With SevenNet-0 (machine-learned potential), we obtain for Al6AuPtLa2 [Cm, No. 8] (at a pressure of 4 GPa) a volume of 20.0 Å³/atom.